When NiMoO4 (C2/m) is measured, the formation enthalpy is -251.3 kcal/mol (298 K). We ran SCAN+rVV10 on alpha-NiMoO4 (C2/m) (remark: doubtful: it includes the strain energy of another functional's geometry) and found that its formation enthalpy is -1.96 eV atom⁻¹.
We ran HSE12 on Pt substituting for Ir (4-fold site) in La2Ir3AgSb4 (P-4m2) (1 in 12) and found that its D(E) averaged from about 0.4 eV below to about 0.4 eV above E$_F$ is 0.306 states/eV per atom.
We ran LDA on a (100)-oriented tetragonal Cd$_5$S$_2$Se$_3$ surface (No. 119) (film 8.5 angstroms in thickness) and found that its theoretical band gap E$_g$ is 1.25 eV.
When the Zn$_{\mathrm{Au}}$ defect (6-fold site) in orthorhombic Au$_2$BrI (No. 67) (1 in every 16 substituted) is calculated with rVV10 (remark: doubtful), the substitution energy is 0.09 eV.